tetragonal ordered Mg0.5Cd0.25Zn0.25O (P4/mmm, No. 123) | PBEsol | ΔE_f: -1.92 eV/atom
K2BiNbO6 (Pmm2) | PBEsol | ΔE_f: -1.86 eV/atom